DFT-HSE06 run on O-vacancy defect close to the Al2O3-on-GaAs(001) interface (GaAs termination: As), depth 4.7 Å into a-Al2O3 above interface 1, the upper GaAs(001) face with As termination, bonded to 2 Al (remark: one site in one model; one charge is only metastable; this method missed its lab check; includes rebonding) finished: vertical level above valence band of GaAs (charge +1 to 0) = 1.22 eV, relaxation energy after the vertical transition (charge +1 to 0) = 2.24 eV, mass-weighted displacement ΔQ between the charge states (+1/0) = 17.0 amu^½ Å